First-principles data

Compound & Space group & Theory & Remark & Density of states within about 0.2 eV of the Fermi level [states/eV per atom] \\
\hline
VGe2 & P6222, hexagonal & PBEsol & doubtful: the average over energy may be far from the value at the Fermi level itself, and can even change the other way & 0.625 \\